Computed values

Calculations on a nickel atom occupying a germanium lattice site in α-Ge<sub>3</sub>N<sub>4</sub> with r2SCAN, against HSE06's band edges yield a donor transition level below the conduction band minimum of 3.26 eV, an acceptor ionisation energy (E<sub>A</sub> − E<sub>V</sub>) of 1.19 eV and a min(E<sub>T</sub> − E<sub>V</sub>, E<sub>C</sub> − E<sub>T</sub>) for the deepest defect level of 1.19 eV.

Calculations on GaPt<sub>6</sub>Ti (space group P4/mmm) with BEEF-vdW yield a net magnetization of 0.00 μ_B/atom.

Calculations on HgSbP (space group P3m1) with r2SCAN+rVV10 yield a bulk modulus B<sub>0</sub> of 38 GPa.

With G0W0 with spin-orbit coupling, we obtain for VInO<sub>4</sub> (space group P-1) a calculated E<sub>gap</sub> of 3.63 eV.

Calculations on GaRh<sub>3</sub>Sc<sub>2</sub> (space group R-3m) with DFT-r2SCAN yield a volume per atom of 16.2 Å³/atom.

With r2SCAN+rVV10, we obtain for Y2PS (space group I41/amd) a shear modulus of elasticity of 66 GPa and a modulus of elasticity in tension of 161 GPa.

Calculations on parkerite-type Bi<sub>2</sub>Rh<sub>3</sub>S<sub>2</sub> with DFT-r2SCAN yield a net magnetization of 0.00 μ_B/atom.

With r2SCAN+rVV10, we obtain for Zn<sub>2</sub>HgSe<sub>2</sub>S (space group Cmc2<sub>1</sub>) a net magnetization of 0.00 μ_B/atom.